Simulation summary

RbLiUSe3 in #63 by hybrid DFT (HSE06) -> calculated minimum direct energy gap 2.55 eV
Na3TlAs2 in #72 by r2SCAN+rVV10 -> calculated minimum direct energy gap 1.31 eV, calculated band gap with SOC 1.25 eV
beta-VO(PO4) by DFT (r2SCAN) -> calculated minimum direct energy gap 2.11 eV
C17H14O6S in P-1 by hybrid DFT (HSE06) -> calculated minimum direct energy gap 3.60 eV, calculated band gap with SOC 3.55 eV
NiCoFeF6 in #102 by hybrid DFT (HSE06) -> calculated minimum direct energy gap 3.60 eV
MgZnNI in Pnma by DFT (r2SCAN) -> calculated minimum direct energy gap 3.06 eV, calculated band gap with SOC 2.97 eV
Mo3S7Cl4 in P21/c by hybrid DFT (HSE06) -> calculated minimum direct energy gap 2.73 eV, calculated band gap with SOC 2.72 eV
rutile PdO2 by hybrid DFT (HSE06) -> calculated minimum direct energy gap 0.52 eV
CsRbCo2Br8 in #2 by hybrid DFT (HSE06) -> calculated minimum direct energy gap 2.22 eV
C15H17N3O in #2 by hybrid DFT (HSE06) -> calculated minimum direct energy gap 3.70 eV, calculated band gap with SOC 3.58 eV
MgGe(SO4)3 in R3c by hybrid DFT (HSE06) -> calculated minimum direct energy gap 4.86 eV, calculated band gap with SOC 4.86 eV
SrCrF4 in #15 by hybrid DFT (HSE06) -> calculated minimum direct energy gap 4.78 eV